Computed values

At the r²SCAN+rVV10 level, the reaction HfCl4 → HfCl3* + Cl* at a full inhibitor layer of 1,2,4-triazole (bound by triazole → C2H3N3*; 3.8 per nm²), less one molecule per cell, on clean ruthenium (0001) surface (cell footprint 1.57 nm²) (remark: not checked against measurements; an unconfirmed saddle; the inhibitors move aside, over an unknown barrier) shows a transition-state energy referenced to the reactants at infinite separation of -3.18 eV and an inhibitor-induced shift in transition-state energy (inhibited minus uninhibited surface, each at its best site) of -0.36 eV.
At the rev-vdW-DF2 level, In substituting for one Si atom at a depth of 0.4 Å in Si-terminated NbSi2(10-12) (remark: this method missed its lab check on pure metals) shows a substitutional incorporation energy (In source: gaseous InH3 minus 3/2 H2, Si sink: crystalline Si) of -1.88 eV and a segregation energy relative to the equivalent site 4.1 Å below the surface (negative if this site is favored) of -1.63 eV.
According to TASK on r²SCAN geometries, 3C-SiC (F-43m) with As on 3.12% of the Si sites (1.5×10²¹ cm⁻³) (periodic array of neutral dopants, at the undoped r2SCAN lattice, no spin-orbit coupling) (remark: the same calculation in HSE06 missed its lab check) has a calculated ΔEg (undoped host, same electron density, jellium background) of -0.045 eV, a Drude effective mass of the pure host with as many conduction electrons on a homogeneous positive background of 0.346 m_0 and an unscreened plasma frequency of the undoped host with the same number of electrons in a jellium background of 2.45 eV.
According to ωB97X-D3(BJ), gaseous SiH3(NCO) (name: (isocyanato)silane) has a ZPE correction of 1.057 eV and an ω_max (harmonic) of 2420 1/cm.